Computed values

Within r2SCAN+rVV10//rev-vdW-DF2, the reaction Ni(EtCp)2* → Ni(cyclo[C(CHCH3)CHCHCHCH])(EtCp)* + H* on Ni/Si-terminated NiSi(111) (remark: the same calculation in rev-vdW-DF2 missed its lab check) is found to have an activation barrier from the adsorbed reactant of 1.00 eV and an energy of the transition state relative to the gas-phase reactant of -1.03 eV.

CH3C(CH2)CH3(ads) → CH3C(CH2)CH2(ads) + H(ads) on the Mo(321) surface was studied in r2SCAN+rVV10//rev-vdW-DF2 (remark: the same calculation in rev-vdW-DF2 missed its lab check), where its activation barrier from the adsorbed reactant equals 0.27 eV and its energy of the transition state relative to the gas-phase reactant equals -1.68 eV.

Within RPBE//rev-vdW-DF2, Cl loss from SiH3Cl* to give SiH3* and Cl* on the Si-terminated (111) facet of C54-type TiSi2 already carrying 8.8 Si adatoms per nm² (A = 1.36 nm²) (remark: the reactant is unbound in this method, so this means little) is found to have an activation barrier from the adsorbed reactant of 0.81 eV.

the reaction CH3CH2I* → CH2CH2I* + H* on Ru(0001) precovered with 1.9 (EtCp) per nm² (1.59 nm² cell) was studied in rev-vdW-DF2 (remark: this method missed its lab check on clean surfaces' barriers; the saddle is mainly another motion than the bond's breaking; a reactant or product has no intact minimum; further bonds break past the saddle), where its activation barrier from the adsorbed reactant equals 0.08 eV.

Within rev-vdW-DF2, CH3CH* dissociation to CH3C* and H* on Mo/Si-terminated t-MoSi2(110) (remark: this method missed its lab check) is found to have an activation barrier from the adsorbed reactant of 0.13 eV.

Ir(CH3C(O)CC(CH3)O)* → Ir* + CH3C(O)CC(CH3)O* on Ir(111) was studied in optB88-vdW//rev-vdW-DF2 (remark: the same calculation in rev-vdW-DF2 missed its lab check), where its activation barrier from the adsorbed reactant equals 0.83 eV.

cleavage of hydrogen from surface-bound SiH2F, with SiHF and H both staying adsorbed, on Mo3Si(110) terminated by silicon was studied in r2SCAN+rVV10//rev-vdW-DF2 (remark: the same calculation in rev-vdW-DF2 missed its lab check; the top lies below the separated reactants or products), where its activation barrier from the adsorbed reactant equals 0.04 eV.

Within optB88-vdW//rev-vdW-DF2, C–C bond scission (C2* → 2 C*) on the N–Ti-terminated (100) surface of TiN (remark: the same calculation in rev-vdW-DF2 missed its lab check) is found to have an activation barrier from the adsorbed reactant of 1.72 eV.

the elementary step CHCHCH* → C2H2* + CH* on RhAl(110) with mixed Al/Rh termination was studied in optB88-vdW//rev-vdW-DF2 (remark: the same calculation in rev-vdW-DF2 missed its lab check; the saddle has no imaginary mode on a rigid slab; the barrier may be too low, as DFT didn't follow the whole path), where its activation barrier from the adsorbed reactant equals 1.18 eV.

Within optB88-vdW//rev-vdW-DF2, SiHF2(ads) → SiF2(ads) + H(ads) on the Rh(111) surface (remark: the same calculation in rev-vdW-DF2 missed its lab check; the saddle is mainly another motion than the bond's breaking) is found to have an activation barrier from the adsorbed reactant of 0.02 eV.

Within optB88-vdW//rev-vdW-DF2, cleavage of hydrogen from surface-bound CH3O, with HCHO and H both staying adsorbed, on Al3Ti(110) terminated by aluminum (remark: the same calculation in rev-vdW-DF2 missed its lab check) is found to have an activation barrier from the adsorbed reactant of 1.50 eV.

Within rev-vdW-DF2, Ta(CH3)2Cl2* dissociation to Ta(CH3)2Cl* + Cl* over ε-TaN(10-11) with N termination (remark: this method missed its lab check) is found to have an activation barrier from the adsorbed reactant of 0.15 eV.

the reaction SiCl(CH3)2* → Si(CH3)2* + Cl* on Cu(111) was studied in rev-vdW-DF2 (remark: this method missed its lab check), where its activation barrier from the adsorbed reactant equals 0.28 eV.

Within RPBE//rev-vdW-DF2, the dissociation of Al(acac)Cl2* into AlCl2* and acac* on Al/Ni-terminated NiAl(110) (acac: acetylacetonate) (remark: the reactant is unbound in this method, so this means little) is found to have an activation barrier from the adsorbed reactant of 0.91 eV.

Within r2SCAN+rVV10//rev-vdW-DF2, cyclo[CCHCHCHCH]* → CHCHCHCHC* on W(110) (remark: the same calculation in rev-vdW-DF2 missed its lab check) is found to have an activation barrier from the adsorbed reactant of 0.45 eV.